DFT results

crystal; case; theory; remark; result
low-density a-InGaZnO₄ (ρ = 5.53 g/cm³); "O atom (bonded to 3 In; to 3 In and 1 Zn without the defect; 3.80 Å from the defect) at an O vacancy holding one H (charge -1; as H on metal; the missing O was bonded to 1 In and 2 Zn; nearest metals Zn at 1.2 Å, In at 1.9 Å, Zn at 2.1 Å, Ga at 3.1 Å and Zn at 3.7 Å)"; LAK on r2SCAN geometries; "such values missed their lab check; a learned potential made the glass; metals trap two of the electrons, and in HSE06 such forms are almost never as stable as charge +1; includes a lasting rearrangement of the glass"; quadrupole coupling C_Q of ¹⁷O 5.03 MHz
β-Si3N4(0001) with 6.0 NH2 and 6.0 NH per nm²; "band of the rock of CH3 bonded to C (the lower in wavenumber of 2 such; 2 modes per cell) at the reacting site after the step N-H* + Hf(MeCp)2Me(OMe) → N-Hf(MeCp)2(OMe)* + CH4, 1.5 nm² cell"; rev-vdW-DF2; "not checked against measurements; the product may have lower forms"; infrared intensity (per cell, field normal to the surface) 0.6 km/mol